Calculated properties

crystal, space group, system, theory, remark, result
antifluorite dimagnesium carbide, -, +3% biaxial strain in the (001) plane, BLYP, doubtful, low-frequency dielectric constant 22
CaRu2GeAs, I4mm, +1% biaxial strain in the (100) plane, r²SCAN, -, lowest optical-branch frequency at the BZ center (negative for an imaginary mode) 140.6 cm-1
Al4CuAg2Ir, P3m1, "+1.6% uniaxial strain along [11-20], other dimensions held", r²SCAN, -, average nearest-neighbor distance ⟨dNN⟩ 2.552 Å; shortest Cu nearest-neighbour distance 2.448 Å; first-shell Cu bond distance (max.) 2.935 Å
MoTi4S5Se5, P3m1, -, rVV10, -, atomic volume 21 Å3/atom